wet hydrolysis step breaking the Si–C bond of SiF3–CH2F, a low-k film cluster model with or without prior plasma exposure, associative pathway in pure water, 3 extra explicit H2O; ωB97M-V/C-PCM//B3LYP-D4 (remark: this method missed its lab check; the change with temperature is unreliable); lg(k/s⁻¹) per bond from Eyring theory in pure H2O at 80 °C -9.1; lg(k/s⁻¹) per bond from Eyring theory in pure H2O at 160 °C -6.5
Si-C bond oxidation of the low-k SiCOH model cluster Si(OSiH3)2(OH)-CH3 by aqueous H2O2/F⁻, stepwise oxidation mechanism, with 3 additional explicit waters, etchant as a preformed complex at 1 M; ωB97M-V/C-PCM//B3LYP-D4 (remark: this method missed its lab check; the change with temperature is unreliable; probably too high, as this functional overestimates saddles with a long O-O bond); base-10 logarithm of the per-bond Eyring rate in s⁻¹ at 80 °C and a pre-associated etchant concentration of 1 mol L⁻¹ -12.7
splitting of the silicon model compound SiH2(SiH3)-SiH3 at the Si-Si bond by the OH⁻ anion in water, explicit solvation by 2 further H2O, 1 mol dm⁻³ etchant, by an associative mechanism; PBE0-D3(BJ)/SMD//B3LYP-D4 (remark: this method missed its lab check; the change with temperature is unreliable); log10(k_Eyring/s⁻¹) per bond at 80 °C with 1 mol/L etchant 5.4
splitting of the silicon model compound SiF3-Si(OH)3 at the Si-Si bond by the HF2⁻ anion in water, explicit solvation by 3 further H2O, 1 mol dm⁻³ etchant, by an associative mechanism; LC-ωPBE-D3(BJ)/SMD//B3LYP-D4 (remark: this method missed its lab check; the change with temperature is unreliable); log10(k_Eyring/s⁻¹) per bond at 80 °C with 1 mol/L etchant 1.0
cleavage of the Al–N bond by H3PO4 in water for the Al(OH)2(H2O)-NHAl(OH)2(H2O) cluster model of AlN, 3 additional explicit H₂O, etchant at 1 mol L⁻¹, path starting with binding of the new group at the metal center; ωB97M-V/SMD//B3LYP-D4 (remark: this method missed its lab check; the metal has fewer neighbors than in many solids, so may react far more easily than its film; the metal may hold too few waters; ωB97M-V's barriers on metals are below measured ones; forms with a further bridge, which can be much lower, were left out); log10(k_Eyring/s⁻¹) per bond at 25 °C with 1 mol/L etchant 2.6
aqueous-phase reaction of H3PO4 with the cyclic silicon nitride cluster Si(NH2)2NH(SiH2NH)3 that breaks the Si–N bond of Si(NH2)2-NH, explicit solvation by 3 further H2O, 1 mol dm⁻³ etchant, by an associative mechanism; r2SCAN-D4/SMD//B3LYP-D4 (remark: this method missed its lab check; the change with temperature is unreliable; ωB97M-V's Si-N barriers are far below those from measured etch rates); log10(k_Eyring/s⁻¹) per bond at 80 °C with 1 mol/L etchant 7.5; log10(k_Eyring/s⁻¹) per bond at 160 °C with 1 mol/L etchant 7.7
splitting of the silicon model compound SiF3-SiH2SiH3 at the Si-Si bond by the OH⁻ anion in water, explicit solvation by 3 further H2O, 1 mol dm⁻³ etchant, by an associative mechanism; LC-ωPBE-D3(BJ)/SMD//B3LYP-D4 (remark: this method missed its lab check; the change with temperature is unreliable); log10(k_Eyring/s⁻¹) per bond at 80 °C with 1 mol/L etchant 0.8
Si–O bond cleavage by HF in the low-k organosilicate cluster model Si(CH3)(OH)2-OSiH3 in aqueous solution, explicit solvation by 4 further H2O, 1 mol dm⁻³ etchant, by an associative mechanism; ωB97M-V/C-PCM//B3LYP-D4 (remark: this method missed its lab check; the change with temperature is unreliable); log10(k_Eyring/s⁻¹) per bond at 80 °C with 1 mol/L etchant 0.7